Formula & Symmetry & System & Functional & Remark & Result \\
\hline
AlTa$_{3}$C$_{2}$ MAX phase & - & - & HISS & - & DOS near E$_{F}$ (about ±0.4 eV) 0.106 states/eV per atom \\
UPdSb2 & P4/nmm & - & rVV10 & - & DOS near E$_{F}$ (about ±0.4 eV) 1.517 states/eV per atom; maximum spin magnetic moment on a single atom 1.843 Bohr magnetons \\
MnInCu$_{2}$Se$_{4}$ & I$\bar{4}$2m & $\mathrm{Ti_{Mn}}$, site fraction 1/4 & r2SCAN+rVV10 & - & DOS near E$_{F}$ (about ±0.4 eV) 0.336 states/eV per atom; spin polarisation in the vicinity of the Fermi level 54.83 %; total spin magnetic moment of the cell 13 Bohr magnetons; maximum spin magnetic moment on a single atom 4.294 Bohr magnetons \\
Sc3Pd2Ge4 & C2/m & - & r2SCAN-L & - & DOS near E$_{F}$ (about ±0.4 eV) 0.401 states/eV per atom \\
Bi$_{6}$In$_{8}$Mg & R$\bar{3}$ & - & GGA-PBEsol & - & DOS near E$_{F}$ (about ±0.4 eV) 0.410 states/eV per atom \\
Ru3Co5Si8 & R3 & - & r²SCAN & - & DOS near E$_{F}$ (about ±0.4 eV) 0.287 states/eV per atom; spin polarisation in the vicinity of the Fermi level -27.18 %; maximum spin magnetic moment on a single atom 0.934 Bohr magnetons \\
Al$_{6}$Y & P4/nbm & - & HSE & - & DOS near E$_{F}$ (about ±0.4 eV) 0.223 states/eV per atom \\
Mo$_{16}$Nb$_{2}$C$_{9}$ & Cm & dopants far apart & r2SCAN+rVV10 & - & DOS near E$_{F}$ (about ±0.4 eV) 0.572 states/eV per atom; energy of the pair relative to the two isolated defects -0.003 eV \\
tetragonal YC$_{2}$ & I4/mmm & $\mathrm{Na_{Y}}$, site fraction 1/8 & GGA-PBEsol & - & DOS near E$_{F}$ (about ±0.4 eV) 0.229 states/eV per atom \\
CoIr$_{2}$Sc$_{3}$ & P$\bar{3}$m1 & $\mathrm{Zr_{Sc}}$ (next to 1 Co and 7 Ir), x_Zr = 16.7% & MN15-L & - & DOS near E$_{F}$ (about ±0.4 eV) 0.288 states/eV per atom; total spin magnetic moment of the cell 1.315 Bohr magnetons; maximum spin magnetic moment on a single atom 1.690 Bohr magnetons \\
Sc$_{8}$As$_{3}$Te$_{4}$S & R$\bar{3}$m & - & r²SCAN & - & DOS near E$_{F}$ (about ±0.4 eV) 0.471 states/eV per atom \\
L10 VIr & P4/mmm & Al substituting for V, 1 in 16 & HSEsol & - & DOS near E$_{F}$ (about ±0.4 eV) 0.680 states/eV per atom \\
PtNi5Al6 & P4/mmm & neutral Ni-on-Pt antisite, 48-atom cell & HSE & - & DOS near E$_{F}$ (about ±0.4 eV) 0.288 states/eV per atom \\
rutile VO$_{2}$ & - & $\mathrm{W_{V}}$, x_W = 25% & GGA-PBEsol & - & DOS near E$_{F}$ (about ±0.4 eV) 0.495 states/eV per atom; spin polarisation in the vicinity of the Fermi level 57.23 %; total spin magnetic moment of the cell 4.623 Bohr magnetons; maximum spin magnetic moment on a single atom 1.417 Bohr magnetons \\
Ru$_{3}$Ta & P6$_{3}$/mmc & - & SOGGA & - & DOS near E$_{F}$ (about ±0.4 eV) 1.126 states/eV per atom \\
GaPt$_{2}$Mg$_{4}$Si & P$\bar{6}$m2 & neutral $\mathrm{Pt_{Ga}}$, simulation box of 32 atoms & HSE & doubtful & DOS near E$_{F}$ (about ±0.4 eV) 0.224 states/eV per atom \\
Ti3Ge & Pm-3n & neutral Ti-on-Ge antisite, 32-atom cell & r²SCAN & - & DOS near E$_{F}$ (about ±0.4 eV) 1.264 states/eV per atom \\
ordered ZrTiGe$_{0.5}$Si$_{0.5}$ & P4mm & neutral $\mathrm{Ti_{Zr}}$ (next to 1 Ge and 4 Si), simulation box of 24 atoms & r²SCAN & - & DOS near E$_{F}$ (about ±0.4 eV) 0.796 states/eV per atom \\
Al$_{12}$W & Im$\bar{3}$ & $\mathrm{Zr_{Al}}$, site fraction 1/24 & HSE & - & DOS near E$_{F}$ (about ±0.4 eV) 0.303 states/eV per atom \\
SnCuPd$_{2}$ & P4/mmm & $\mathrm{Pb_{Sn}}$, x_Pb = 25% & HISS & - & DOS near E$_{F}$ (about ±0.4 eV) 0.304 states/eV per atom \\
ZnRhY$_{6}$ & C2/m & - & r2SCAN+SOC & - & DOS near E$_{F}$ (about ±0.4 eV) 1.163 states/eV per atom \\
Ni$_{4}$CoFe$_{2}$ & I4/mmm & - & r²SCAN & - & DOS near E$_{F}$ (about ±0.4 eV) 0.938 states/eV per atom; spin polarisation in the vicinity of the Fermi level -69.91 %; maximum spin magnetic moment on a single atom 2.785 Bohr magnetons \\
FeNbY$_{2}$Si$_{2}$ & P$\bar{4}$m2 & $\mathrm{Ru_{Fe}}$, site fraction 1/4 & HSE & - & DOS near E$_{F}$ (about ±0.4 eV) 0.501 states/eV per atom; spin polarisation in the vicinity of the Fermi level -5.19 %; total spin magnetic moment of the cell 8.369 Bohr magnetons; maximum spin magnetic moment on a single atom 3.255 Bohr magnetons \\
TaTiHf$_{2}$N & P4/mmm & neutral $\mathrm{v_{Hf}}$, simulation box of 40 atoms & r2SCAN+SOC & - & DOS near E$_{F}$ (about ±0.4 eV) 0.746 states/eV per atom \\